Within ωB97M(2)//PBE0-D3(BJ), the gas-phase reaction GeMe3(NiPr2) → GeMe3 + NiPr2 (remark: not checked against measurements) is found to have a DH_298 (bond dissociation enthalpy) of 311.6 kJ mol⁻¹.

Within a collision-limit estimate on ωB97M-V//PBE0-D3(BJ), the gas-phase reaction Ru(CO)4(PH3) → Ru(CO)4 + PH3 (remark: not checked against measurements) is found to have a log10 of an upper bound on the high-pressure rate constant in s⁻¹ at 200 °C of 4.3, a log10 of an upper bound on the high-pressure rate constant in s⁻¹ at 300 °C of 6.6 and a log10 of an upper bound on the high-pressure rate constant in s⁻¹ at 400 °C of 8.2.

Within HISS, an O vacancy occupied by a single H atom in amorphous In-Sn-Zn-O (In:Sn:Zn = 3:1:2) (averaged across sites, E_F at the CBM, relative to half the O2 and half the H2 energies) (remark: a learned potential made the glass; not checked against measurements; some of its traps are shallow in r2SCAN, and may ionise in a larger cell) is found to have an energy required to form the defect in charge state -1 of 4.62 eV.

The reaction O-H* + AlHMe2 → O-AlMe2* + H2 (first ligand exchange) on α-cristobalite SiO2(101) slab with 4.9 single Si–OH groups per square nanometer of surface (periodic cell with a 1.63 nm² cross section) was studied in transition-state theory on HSE06-D3(BJ)//r²SCAN+rVV10 with a CCSD(T) cluster correction (remark: r2SCAN+rVV10 missed its lab check on barriers), where its log10 of the gas-surface reaction rate per available site (s⁻¹) at a reactant partial pressure of 1 Torr and 300 °C equals 4.8, its log10 of the gas-surface reaction rate per available site (s⁻¹) at a reactant partial pressure of 1 Torr and 400 °C equals 4.0, its log10(k/s⁻¹) from the adsorbed state at 100 °C equals 3.6, its log10(k/s⁻¹) from the adsorbed state at 200 °C equals 5.5, its log10(k/s⁻¹) from the adsorbed state at 300 °C equals 6.8 and its log10(k/s⁻¹) from the adsorbed state at 400 °C equals 7.7.

Within r²SCAN on r²SCAN+rVV10 geometries, a surface Ti atom (bonded to 3 O, and to O and 2 Cl of the adsorbate; 1.1 Å above the adsorbate-free surface's top heavy atom) beside intact adsorbed MoOCl4 on O-terminated TiN(111) (1 ML of O on the sites of the next N layer, with H on one third of the O atoms) (areal coverage of 1.08 per square nanometer) (remark: an idealized termination; a bond of the surface opens; may include a change of magnetic state) is found to have a Bader charge on Ti in the core-hole state, including the charge of the hole of 1.61 e and a local spin moment m_s(Ti) with the core hole present of 1.85 Bohr magnetons.

Se_O in indium gallium zinc oxide (P2/m) (no cation disorder, O site with first shell of 1 Ga + 3 In at mean distance 2.15 Å, net spin moment 0 μB in charge state +4 and 1 μB in charge state +3) was studied in r2SCAN (remark: it has rearranged away from the named sites; one charge is never the lowest (negative U); an unsure charge correction), where its generalised configuration coordinate offset ΔQ between the +4 and +3 charge states equals 5.81 amu^½ Å and its maximum ionic displacement between the +4 and +3 charge states equals 0.44 Å.

oxygen adatom layer on the silicon-terminated (112) surface of the tetragonal polymorph of WSi2 (simulation cell of 1.24 nm² in the surface plane) was studied in rev-vdW-DF2 (remark: the surface itself rearranges; at best metastable in rev-vdW-DF2; may be far too high, as forms that rebuild the surface were set aside), where its work function Φ at 19.3 nm⁻² equals 4.78 eV and its q_Bader per adsorbate (average, 19.3 nm⁻²) equals -1.55 e.

the (110) platinum dialuminide surface (Fm-3m) was studied in optB88-vdW//rev-vdW-DF2 (remark: not checked against measurements), where its surface energy γ equals 1.43 J m-2.